PBEsol gives CsBrCl6 (space group C2/m, monoclinic) a length of lattice vector a of 8.522 Å, a cell parameter along the b axis of 11.05 Å, a lattice constant c of 5.804 Å, a crystal density of 2.711 g/cm3, a mean nearest-neighbour distance of 2.347 Å and a β (conventional cell) of 107.6 degrees.

MS-B86bl gives CrAg5 (space group Cmmm, orthorhombic) (up-up-down spin configuration) a net magnetization of 0.3 μB/atom.

r2SCAN+D3(BJ) gives C2H5N3O3 (space group Cc, monoclinic) (4 GPa) (remark: doubtful) a CBM effective mass of 2.30 m₀.

PET-OMat-S (machine-learned potential) gives In6P3AsSb2 (space group P3m1) (remark: without LO-TO splitting) a highest Γ-point phonon frequency of 295 cm⁻¹.